Calculated properties

1. Ba$_3$SiO$_5$ (tribarium silicate) (#140), Cu dopant on a Si site, 1 out of 4: DFT (PBEsol) net spin magnetization integrated over the cell 3 μ_B, highest spin magnetic moment among all atomic sites 0.883 μ_B
2. SnC (tin carbide) (#166), (11$\bar{2}$0) surface plane, film thickness 5.3 Å: r2SCAN meta-GGA WF 3.95 eV
3. Ga$_7$PAs$_2$Sb$_4$ (#44), neutral Ga-site vacancy (site 6 of 7), simulation box of 28 atoms: HSE06 hybrid DFT theoretical widest band gap in the vicinity of the Fermi level 0.570 eV, theoretical occupied-unoccupied gap 0.000 eV
4. TiTa$_2$Mo$_6$ (#162): HSE06 hybrid DFT density of states within about 0.2 eV of the Fermi energy 0.539 states/eV per atom